Crystal & Space group & System & Theory & Remark & Substitution energy [eV] \\
\hline
orthorhombic InSnI$_{3}$ & Cmcm, no. 63 & Br on the I site (site 2 of 2), 1/18 substitution & DFT (LDA) & doubtful: it includes the strain energy of another functional's geometry & -0.25 \\
tetragonal FeSi$_{2}$ & P4/mmm, no. 123 & Mn on the Si site, 1/16 substitution & MACE-MPA-0 (machine-learned potential) & - & 0.53 \\
tetragonal V$_{3}$Sn & P4/mmm, no. 123 & Pb on the Sn site, 1/8 substitution & r2SCAN+SOC & doubtful: it includes the strain energy of another functional's geometry & 1.09 \\
rhombohedral LiLa$_{2}$FeO$_{6}$ & R$\bar{3}$, no. 148 & F on the O site, 1/24 substitution & hybrid DFT (HSE06) & not the ground state; doubtful: it includes the strain energy of another functional's geometry & -2.15 \\
nine-layer rhombohedral BaRuO$_{3}$ & - & N on the O site (site 1 of 2), 1/18 substitution & r2SCAN+D3(BJ)-ATM & doubtful: it includes the strain energy of another functional's geometry & 2.32 \\
InGa5PAs5 & Pm & Cd substituting for Ga (site 4 of 5), 1 in 10 & hybrid DFT (HSE06) & doubtful: it includes the strain energy of another functional's geometry & 1.51 \\
hexagonal Pt$_{2}$B & P6$_{3}$/mmc, no. 194 & Ni on the Pt site, 1/16 substitution & rVV10 & - & 0.13 \\
rhombohedral LaPd$_{4}$ZnAl$_{2}$ & R$\bar{3}$m, no. 166 & In on the Zn site, 1/4 substitution & DFT (r2SCAN) & - & 0.67 \\